Calculated properties

r²SCAN+rVV10 run on SiHMe3 adsorbed on bare RuAl(110), coverage 1.00 per nm², reacted: split into SiC2H6 (on Ru), H (on Ru) and CH3 (on Ru), 1 Si-H and 1 Si-C bonds opened (remark: this method missed its lab check; other products may be lower) finished: ΔE_ads, reactive, from the gas phase (exothermic < 0) = -2.50 eV
r²SCAN+rVV10 run on tellurium-doped Hf₀.₅Zr₀.₅O₂, monoclinic P21/c polymorph, 6.25% cation-site doping, stress-free, one quasi-random Hf15Zr15Te2O64 cell finished: mean Z* of Te = 5.42 e, mean Z* of Hf = 5.21 e, mean Z* of Zr = 5.29 e, mean Z* of O = -2.63 e
rev-vdW-DF2 run on CF₂C(O)CC(CF)O(ads) on Cu(111) (remark: this method missed its lab check) finished: formation energy referenced to gas-phase H₂O, CH₄, HF and H₂ = 11.65 eV
DFT-r2SCAN run on a-InGaZnO₄ at a low density of 5.53 g/cm³, O atom (bonded to 4 In at 2.11 to 2.56 Å), defect-free, quenched sample 5 (remark: such values missed their lab check; a learned potential made the glass) finished: C_Q(¹⁷O) = 2.18 MHz, η (EFG) = 0.28
DFT-r2SCAN run on bcc Mo(110) with 8.0 C atoms per nm², deposited at random and annealed, mean of 2 samples, 112 Å² surface cell finished: mean Mo-C bond length at the interface with the substrate, added-atom bonds only = 2.13 angstrom
DD-r²SCAN run on ZrSiO4 (space group I41/amd), vacancy of Si, in its lowest form at each charge (remark: the same atoms are lower as another defect; a doubtful state; not checked against measurements) finished: (0/-) defect level above the top of the valence band = 2.92 eV, rate of change with pressure of ET − EV for the (0/-1) level = -2 meV/GPa, pressure dependence of the (0/-1) level depth below EC, d(EC − ET)/dP = 29 meV/GPa
PBEsol on HSE06 geometries run on diamond cubic silicon, substitutional Ni dopant, charge -2, spin 1, about C3v symmetry, nucleus: Si with 4 Si at 2.36 to 2.37 Å, 3.8 Å from the atom with the most spin, mean of 6 alike finished: spin-up minus spin-down electron count in the atom's Voronoi cell = 0.040 electrons
DFT-r2SCAN run on amorphous In-Ga-Zn oxide (In:Ga:Zn = 2:1:2), In atom (bonded to 4 O; 3.50 Å from the defect) at interstitial H (charge +1; as a hydroxyl; nearest metals Zn at 2.4 Å, Zn at 2.5 Å, In at 2.8 Å, Ga at 3.0 Å and In at 3.1 Å) (remark: not checked against measurements; a learned potential made the glass; without the cell's charged background, about 0.2 eV higher per unit of positive charge; with the core hole its sign may differ) finished: initial-state contribution to the In 1s binding energy shift from the average over In atoms in the defect-free film = 0.24 eV, initial-state contribution to the In 1s binding energy shift, referenced to the same atom with no defect present = 0.08 eV